First-principles data

At the scalar-relativistic ωB97M-V level, the isolated neutral N–Ru diatomic system (lowest-energy state found, with respect to the isolated atoms) (remark: not checked against measurements) shows a V(r = 0.15 Å) of 10108.2 eV, a V(r = 0.2 Å) of 5948.3 eV, a V(r = 0.25 Å) of 3741.7 eV, a V(r = 0.3 Å) of 2444.6 eV, a V(r = 0.35 Å) of 1658.3 eV and a V(r = 0.4 Å) of 1166.4 eV.